Crystal  Symmetry  Functional  Remark  Result
nickel perrhenate  P-3m1  PBEsol+DMFT  -  max. long-lived d moment (PM state) 1.811 Bohr magnetons; maximum instantaneous local moment of a d shell 1.876 Bohr magnetons
titanium monophosphide  R3m  PBEsol  doubtful  resistivity ρ at 300 K 30.1 μΩ-cm
Na2Li2SrP2  R-3m  PBEsol  doubtful  total (electronic + ionic) dielectric constant 15.6
Ag2CdGeS2TeSe  P1  AM05  doubtful: the gap is so narrow that the bands may be crossed or inverted  calculated bandgap energy 0.08 eV
Ca3Cu2Ga  P4/mmm  HSE06  -  calculated bandgap energy 0.00 eV
Cu2ZnI4  P-42m  AM05  -  hole effective mass (harmonic mean over directions) 0.657 m0; shear modulus (VRH average) 12.13 GPa; E_VRH 30.91 GPa; elastic modulus C11 33.16 GPa; elastic modulus C12 16.63 GPa
BaAuSn  P6_3/mmc  MACE-MPA-0 (machine-learned potential)  -  V/N 32.8 Å³ per atom
WSi3C4  Amm2  LDA  -  V/N 11.0 Å³ per atom